DFT results

Task: estimate the DD-RSH-CAM result for a neutral S monovacancy (V_S) (site 1 of 2) in Cd5S2SeTe2 [#8] (cell size N_atoms = 30).
Answer: calculated largest gap near EF 1.703 eV and calculated energy of the lowest unoccupied state relative to the highest occupied state 1.703 eV

Q: What does rVV10 give for S-site Bi (Bi_S) in orthorhombic silicon(IV) sulfide [#72] (sublattice concentration 1/32) (remark: doubtful)?
A: The calculated largest gap near EF is 0.884 eV.